DFT results

Sc4Se3Te3, sheet; HSE; conduction band minimum below the vacuum level: 4.51 eV
cubic strontium disilicide(001) surface, 9.7 Å film; WC; workfunction: 3.36 eV
MgZnO2(110) surface [P4/mmm, #123], 10.5 Å film; rigid-ion Morse (force field); surface formation energy: 1.05 J/m^2
InGaAs2 [Cm, #8]; GGA-PBEsol; atomic volume: 25.4 Å³ per atom
TaNbC2 [Pmma, #51], W-for-Nb substitution (W_Nb), 1 in 8; RPBE; DOS near EF (about ±0.4 eV): 0.408 states/eV per atom
TiAu4(001) surface [I4/m, #87], 7.9 Å film; GGA-PBE; DOS near EF (about ±0.2 eV): 0.643 states/eV per atom
InGaAl4N6 [R3, #146]; PET-OMAD-S+D3(BJ) (machine-learned potential); elastic modulus C44: 83.77 GPa; Γ-point frequency of the computational cell's topmost phonon branch: 730.1 cm⁻¹; alloy formation enthalpy from the R3 parent compounds GaAl2N3 and InAl2N3: -2.787 meV atom⁻¹
rock-salt YN [Fm-3m]; LDA (remark: doubtful: it includes the strain energy of another functional's geometry); ΔHf: -2.07 eV/atom; vs experimental value: formation enthalpy = -1.551 eV/atom (cubic, 298 K)